First-principles data

MPB, on r2SCAN with the gap of HSE06 predicts that Bi3(TeO6)(BO3) (P63) (gap: own) has a shortest wavelength with anomalous dispersion in a waveguide of 678 nm. MPB, on r2SCAN with the gap of HSE06 predicts that Ba3Lu4O9 (R32, no. 155) has a shortest wavelength with anomalous dispersion in a waveguide of 620 nm. MPB, on r2SCAN with the gap of HSE06 gives PbInIO6 (P312) (gap: HSE06) a shortest wavelength with anomalous dispersion in a waveguide of 759 nm. MPB, on r2SCAN with the gap of HSE06 gives Tl2CdSnTe4 (I-42m) (remark: the shortest wavelength that was tried) a shortest wavelength with anomalous dispersion in a waveguide of 1382 nm. MPB, on r2SCAN with the gap of HSE06 predicts that stishovite (silica) (P42/mnm, no. 136) has a shortest wavelength with anomalous dispersion in a waveguide of 414 nm. MPB, on r2SCAN with the gap of HSE06 gives antimony selenide (Sb2Se3) (Pnma, no. 62) (remark: the shortest wavelength that was tried) a shortest wavelength with anomalous dispersion in a waveguide of 1016 nm. MPB, on r2SCAN with the gap of HSE06 predicts that Ca5Al2Sb6 (Pbam) (remark: the shortest wavelength that was tried) has a shortest wavelength with anomalous dispersion in a waveguide of 2170 nm. MPB, on r2SCAN with the gap of HSE06 predicts that Ti2Sn3O10 (Cmm2) has a shortest wavelength with anomalous dispersion in a waveguide of 635 nm.